Calculated properties

With ωB97M-V//r2SCAN+rVV10, we obtain for the reaction La(CF3COO)* + 2 F* → La vacancy + LaF2(CF3COO)(g) at a top La atom (originally bonded to 9 F) on LaF3(0001) (1.33 nm² cell) (remark: not checked against measurements) a desorption energy of the volatile etch product of 6.51 eV.
With HSE06, we obtain for Rh replacing Si in β-silicon nitride (charge -2, spin 3/2, about Cs symmetry, nucleus: N with 3 Si at 1.74 to 1.76 Å, 2.95 Å from the atom with the most spin) an integrated p spin density inside the atomic PAW sphere of 0.024 electrons.
With HSE06, we obtain for interstitial Co in zircon-type ZrSiO₄ a dNN(Co–O) at q = -3 of 1.90 Å.
Calculations on a surface Al atom (bonded to 6 O; 1.6 Å below the adsorbate-free surface's top heavy atom) beside reacted HF (split into F (on Al) and H (on O)) on hydroxylated (1-102)-oriented α-Al₂O₃ slab with 4.1 singly coordinated and 4.1 bridging OH groups per nm² (coverage 0.82 per nm²) with r2SCAN ΔSCF on r2SCAN+rVV10 geometries (remark: its lab check passed, but had no case like this; other products may be lower) yield an EB(Al 2p3/2) − EB(substrate Al 2p3/2) of 0.24 eV, an initial-state component of the Al 2p3/2 binding energy shift with respect to the substrate line of -0.03 eV and a core-hole screening contribution to the Al 2p3/2 BE shift relative to the substrate signal of 0.27 eV.